First-principles data

monoclinic HfO2(001) between Ti3AlC(001) electrodes, added Al atom (bonded to 4 O at 1.77 to 1.82 Å; 2.8 Å into the monoclinic HfO2(001) from the electrode's outer plane) at Al on Hf's site (2.8 Å into the monoclinic HfO2(001) from the electrode's outer plane) in a stack | PBEsol ΔSCF on r2SCAN geometries (remark: atoms' shifts narrowly missed their lab check; one small model of the interface; the stack's own moments are left out) | Al 2p core-electron binding energy (CEBE) from the Fermi level, with one-line calibration to experiment: 75.22 eV